r2SCAN predicts that Cu₁₃Ge₂ [C2/m] has an enthalpy of formation of 0.01 eV/atom.